- Al2PAs (Pmn21), (110) surface, 6.8 Å film: GGA-PBE ionization potential (IP) 5.4 eV
- As2Se3 (R-3m), sheet, 1 layer: HSE06 hybrid DFT ionization potential (IP) 5.6 eV
- AlGaN₆Sc₄ (C2/m, no. 12), (010) facet, 9.2 Å slab: GGA-PBE ionization potential (IP) 3.5 eV
- wolframite NiO₄W, (001) facet, 7.3 Å slab: GGA-PBEsol (remark: not the ground state) ionization potential (IP) 6.3 eV
- ordered Cd₀.₅Zn₀.₅O (R3m, no. 160), (112̄0) facet, 3.4 Å slab: GGA-PBE ionization potential (IP) 5.5 eV
- ordered InP₀.₅As₀.₅ (P2₁3, no. 198), (001) facet, 11.1 Å slab: HSE06 hybrid DFT ionization potential (IP) 5.3 eV
- ordered W₀.₅Mo₀.₅Te₂ (Pmmn, no. 59), nanosheet, 1L nanosheet: rev-vdW-DF2 ionization potential (IP) 5.0 eV
- zinc-blende CdTe (F-43m), (110) surface, 4.7 Å film: HSE06 hybrid DFT ionization potential (IP) 5.9 eV [expt.: ionisation energy = 5.79 eV (single crystal, (110) face, 1x1 surface)]
- Ga3Te2Se, sheet: GGA-PBE (remark: doubtful) ionization potential (IP) 5.2 eV
- Zn2SSe (R3m), (11-20) surface, 3.9 Å film: HSE06@PBE ionization potential (IP) 6.7 eV
- AlBN₂, (112̄0)-oriented slab, thickness ≈ 9 Å, indices referred to the ordered cell, Sc substituted for the outermost Al: GGA-PBEsol ionization potential (IP) 3.4 eV
- Li₂NbO₆Ta (R3̄, no. 148), (112̄0) facet, 10.3 Å slab: vdW-DF-C09 ionization potential (IP) 6.9 eV